Ti3P-type Ta3Si by r2SCAN => mass per unit volume 14.12 g/cc, atomization energy per atom 7.62 eV per atom, DOS(EF) 0.494 per eV per atom; vs experimental value: density 14.11 g/cm³ (PTi3 type)
cesium triiodide (Pnma, No. 62) by r2SCAN+rVV10 => ΔEf -0.95 eV per atom; vs experimental value: formation enthalpy -361 kJ/mol (orthorhombic)